1. InGaPAs [P3m1]: r2SCANh calculated Eg 0.94 eV
2. ScYO3 [R-3]: PET-MAD-S 1.6 (machine-learned potential) orientation-averaged phonon thermal conductivity at 300 K 10.08 W/m·K, basal-plane (⊥ c) lattice thermal conductivity at T = 300 K 9.672 W/m·K, c-axis κ_lat at 300 K 10.90 W/m·K, κl,avg (300 K, no isotope scattering) 10.08 W/m·K; vs experimental value: ScYO3 (cubic sesquioxide, Ia-3): thermal conductivity = 4.1 W/(m K) (single crystal, undoped)
3. Li2BaTiO4 [I-42m], -0.75% [001] uniaxial strain: DFT-PBEsol ΔE vs. the undeformed cell 0.226 meV per atom, stress along the uniaxial loading direction (positive for tension) -0.757 GPa
4. ullmannite-type IrSbSe: DFT (LDA) V/N 19.3 Å³ per atom
5. CsRbLi2Zn2O4 [C222], +2% uniaxial strain along [001]: r2SCAN+D3(BJ)-ATM (remark: without LO-TO splitting) highest phonon wavenumber at q = 0 (without LO–TO splitting) 562 cm⁻¹
6. L12 VRh3: DFT (r2SCAN) unit cell dimension a 3.774 Å, mass density 11.11 g/cc, mean NN distance 2.668 Å, shortest Rh–neighbor distance in the first coordination shell 2.668 Å, longest Rh bond length in the first coordination shell 2.668 Å; vs experimental value: a = 3.784 Å (γ′, Cu3Au type)
7. InSb-IV [Cmcm], +2.4% [001] uniaxial strain: MACE-MPA-0 (machine-learned potential) (remark: doubtful: it relaxed to a cell whose proportions differ from the given one's by over 8%) ΔE vs. the undeformed cell 1.168 meV per atom, stress along the uniaxial loading direction (positive for tension) 0.514 GPa
8. Mg5S3Se2 [I-4m2]: PET-OMat-S (machine-learned potential) elastic constant C44 24.45 GPa, Hill-averaged Poisson ratio 0.345, vL (polycrystal) 5.363 km/s, S-wave velocity of the polycrystalline material 2.607 km/s, Debye temperature derived from elastic moduli 299.9 K
9. TiVAlN [P-6m2]: PET-MAD-S 1.6 (machine-learned potential) polycrystalline shear modulus in the Voigt-Reuss-Hill approximation 110.4 GPa, Hill-averaged Young's modulus 266.1 GPa, elastic constant C11 263.6 GPa, elastic constant C12 54.67 GPa, elastic constant C13 103.5 GPa, elastic constant C33 327.0 GPa
10. BaSrCrTaO6 [F-43m], under 8 GPa pressure: mBJ (remark: not the ground state) max. atomic spin moment ms 2.690 μ_B
11. CaGeO3 perovskite [Pnma], -0.5% uniaxial strain along [001]: hybrid DFT (HSE06) calculated min. direct gap 4.044 eV
12. BaRuCoAs2 [I-4m2]: DFT (r2SCAN) V/N 20.5 Å³ per atom
13. Rb3VO4 [P-43m]: mBEEF electron effective mass 0.89 m0
14. Sn2Zn2S3Se [P3m1]: DFT (LDA) wavenumber of the lowest-lying optical phonon at the Brillouin zone centre (negative if imaginary) -35.06 cm⁻¹
15. Rb3AuCl2 [I4/mmm]: PET-OMat-S (machine-learned potential) enthalpy of formation -1.47 eV atom⁻¹
16. NaSbSe2 [R-3m], +1.5% equibiaxial strain in (11-20): GLLB-SC calculated min. direct gap 1.709 eV; vs experimental value: unstrained NaSbSe2 (Fm-3m): band gap = 1.3 eV (298 K, approximate)